compound	space group	system	theory	remark	result	experiment
PbGeSi2O8	C2	-	PW91	-	calculated smallest direct gap 2.050 eV	-
Ru2Pt	P-3m1	-	PBEsol	-	volume 13.9 Å³ per atom	-
ordered Ga0.5Al1.5O3	R-3, rhombohedral	ordering with R-3 symmetry, 50% of pairs unlike	PBE	-	formation energy -2.71 eV per atom	-
Li4Fe3NiO8	R-3m	-1.2% biaxial strain in the (0001) plane	PET-OMat-S (machine-learned potential)	-	energy relative to the unstrained cell 2.897 meV/atom; mean in-plane stress, positive in tension -4.261 GPa	-
InAg	Pm, monoclinic	+0.8% (001) biaxial strain	r²SCAN	-	volume 21.0 Å³ per atom	-
Cs2S3	Cmc21	-	PBE0@PBE	-	calculated band gap 3.15 eV	-
Pd7Ti4Ge6	Im-3m, cubic	-	PET-OMat-S (machine-learned potential)	-	volume 16.0 Å³ per atom	-
InScO3	R3c, rhombohedral	+0.75% (10-10) biaxial strain	TPSS	-	calculated band gap 2.95 eV	-
Al5P3As2	I-4m2	-	PET-OMAD-S+D3(BJ) (machine-learned potential)	-	lowest optical phonon at the zone centre (negative if imaginary) 71.08 cm⁻¹	-
B1 chromium nitride	-	-	PBEsol	not the ground state	magnetic moment 0.97 μB per atom	-
double perovskite LiBa2ReO6	Fm-3m	-	mBJ	-	calculated smallest direct gap 2.859 eV	-
Al2CuZr	P4/nmm, tetragonal	-	PBEsol	-	density of states within about 0.2 eV of the Fermi level 0.416 states/eV per atom; shear modulus (Hill average) 63.39 GPa; Young's modulus (Hill average) 159.3 GPa; elastic constant C11 192.4 GPa; elastic constant C12 74.26 GPa; elastic constant C13 72.60 GPa	-
ordered Ba0.5Sr0.5ZrO3	Pmm2, orthorhombic	-	PBEsol	-	volume 14.4 Å³ per atom	-
BiVO4	P-4m2	on the lattice of BiNbO4	PBE	-	mean distance to the nearest neighbour 2.079 Å; mean distance from the V site to its 4 nearest neighbours 1.944 Å	-
ordered In0.125Ga0.625Al0.25Se	P3m1, trigonal	+1.5% (0001) biaxial strain	PBE+D3(BJ)	-	calculated smallest direct gap 0.602 eV	-
InN	F-43m	at 3 GPa	PBE	-	bulk modulus 135 GPa	InN (wurtzite, P63mc) at ambient pressure: bulk modulus = 140 GPa (X-ray)
NbZrPb2O6	P4/mmm, tetragonal	[110] axis strained uniaxially by +1.5%	LAK	-	density of states within about 0.2 eV of the Fermi level 0.341 states/eV per atom	-
NbScC2	R-3m, rhombohedral	+0.5% (0001) biaxial strain	SevenNet-0 (machine-learned potential)	-	energy relative to the unstrained cell 0.702 meV/atom; mean in-plane stress, positive in tension 1.818 GPa	-
GaAlNAs	P3m1	+1.5% uniaxial strain along [1-100]	PET-OMat-S (machine-learned potential)	-	volume 17.2 Å³ per atom	-
CuSn5O6	Pmm2, orthorhombic	-	PBE+D3(BJ)	-	density 6.059 g/cm³; mean distance to the nearest neighbour 2.125 Å; lattice constant a 3.935 Å; lattice constant b 11.16 Å; lattice constant c 4.700 Å; mean distance from the Cu site to its 4 nearest neighbours 1.964 Å	-
NbSbCl	P3m1	-	optB88-vdW	-	volume 22.8 Å³ per atom	-
low cristobalite (silica)	-	[001] axis strained uniaxially by -0.5%	non-SCC DFTB (tight binding)	-	lowest optical phonon at the zone centre (negative if imaginary) 38.87 cm⁻¹	-
AlBNP	P-6m2, hexagonal	biaxially strained by -2.4% in the (0001) plane, cell otherwise fixed	PBE+D3(BJ)	-	mean distance to the nearest neighbour 1.781 Å; shortest distance from P to its first shell of neighbours 1.781 Å; longest distance from P to its first shell of neighbours 1.781 Å	-
SiC4	R3m	on the lattice of GeC4	LDA	-	calculated band gap 1.01 eV	-